Simulation summary

## C8H7N3O4 in P-1
HSE06 results
calculated least direct gap: 3.41 eV
calculated band gap with spin-orbit coupling: 3.39 eV

## Al3FeTa2 in P63/mmc
r²SCAN results
permittivity at 633 nm (ε1): 5.4
permittivity at 633 nm (ε2): 22

## Ti5S2 in C2/c
r²SCAN results
remark: metallic, and in good metals electrons carry most of the heat
bulk over shear modulus: 2.39
longitudinal sound speed: 6.89 km/s
transverse sound speed: 3.57 km/s
mean sound speed: 4.00 km/s
Debye temperature: 480 K
minimum lattice thermal conductivity: 1.3 W/(m K)

## Sn13Fe2 in P-1
r²SCAN results
states at the Fermi level: 0.44 per eV per atom

## VFe3Li2O8 in R-3m
r²SCAN+U results
electron density of states mass: 14 m_e
effective density of conduction states at 300 K: 1.4e+21 per cm³
distance to the next conduction band of its spin: 0.00 eV
hole mass: 1.8 m_e
hole density of states mass: 1.9 m_e
effective density of valence states at 300 K: 6.5e+19 per cm³

## Au3Sc2 in I4/mmm
r²SCAN results
bulk modulus: 123 GPa

## MnPbO3 in P2/c
r²SCAN+U+rVV10 results
states at the Fermi level: 0.11 per eV per atom

## Ga2MoO10Se2 in Pnma
r²SCAN results
bulk over shear modulus: 1.54
longitudinal sound speed: 4.28 km/s
transverse sound speed: 2.53 km/s
mean sound speed: 2.80 km/s
Debye temperature: 352 K
minimum lattice thermal conductivity: 0.92 W/(m K)